Simulation summary

When I substituting for Se in CdBeSeTe [P3m1] (1 in 9) is calculated with r²SCAN (remark: doubtful: it includes the strain energy of another functional's geometry), the ΔE_sub is 2.18 eV.

We ran GGA-PBEsol on the (010) surface of InScN2 [Cm] (7.1 Å film) and found that its VBM depth below vacuum is 4.55 eV.

We ran r²SCAN on the (11-20) facet of OsLiO3 [R-3c] (7.6 Å film) and found that its calculated VBM–CBM gap is 0.00 eV.

When the (100) facet of Ga3NAs2 [I-4m2] (7.6 Å film) is calculated with PBE+D3(BJ) (remark: doubtful: it includes the strain energy of another functional's geometry), the γ_surf is 0.74 J/m2.